Calculated properties

r²SCAN predicts that Pb2Hg2S3Te (Pmmm) has a density of states within about 0.2 eV of the Fermi level of 0.259 states/eV per atom.

GGA-PBEsol predicts that AuPt$_5$ (C2/m, #12) (at p = 16 GPa) has a density of states within about 0.2 eV of the Fermi level of 1.386 states/eV per atom, a shear modulus (Hill average) of 78.63 GPa, a Young's modulus (Hill average) of 219.5 GPa, a Poisson's ratio (Hill average) of 0.396, a longitudinal speed of sound in a polycrystal of 4.519 km/s and a transverse speed of sound in a polycrystal of 1.878 km/s.

GGA-PBEsol predicts that TiWCSi (R3m, #160) (biaxial ε$_∥$ = +2.4%, (0001) plane) has a density of states within about 0.2 eV of the Fermi level of 0.674 states/eV per atom, a mean Fermi velocity of 3.698 10⁵ m/s, an energy relative to the unstrained cell of 9.557 meV/atom and a mean in-plane stress, positive in tension of 5.141 GPa.

HSE predicts that FeCoGa (P6$_3$/mmc, #194) has a density of states within about 0.2 eV of the Fermi level of 0.312 states/eV per atom, a spin polarisation near the Fermi level of -32.40 % and a largest spin moment on one atom of 3.064 μB.

GFN1-xTB (tight binding) gives 1T-niobium(IV) selenide (P$\bar{3}$m1, #164) (sheared by +4.5% between the [0001] and [11$\bar{2}$0] axes) a density of states within about 0.2 eV of the Fermi level of 1.204 states/eV per atom, a mean Fermi velocity of 2.044 10⁵ m/s, an energy relative to the unstrained cell of 4.488 meV/atom and a shear stress of 1.825 GPa.

r²SCAN+SOC predicts that TaGeW2Si2 (Amm2) (on the lattice of HfGeW2Si2) has a density of states within about 0.2 eV of the Fermi level of 0.522 states/eV per atom.

r²SCAN gives Mo$_3$Ag (Pm$\bar{3}$n, #223) a density of states within about 0.2 eV of the Fermi level of 0.752 states/eV per atom.

GGA-PBEsol gives HfPt$_2$Se$_5$Te (P3m1, #156) a density of states within about 0.2 eV of the Fermi level of 0.181 states/eV per atom.